Calculations on the hydrogen-carbon pair (H_{i}–C_{Si}) in c-Si (lowest-energy structure taken separately for each charge) with r²SCAN (remark: one charge would lose its carrier to a band) yield a (1-/0) defect level above the top of the valence band of 0.81 eV, a pressure coefficient of the (0/-1) charge transition level with respect to the valence band edge of -13 meV/GPa and a pressure dependence of the (0/-1) level depth below EC, d(EC − ET)/dP of -4 meV/GPa.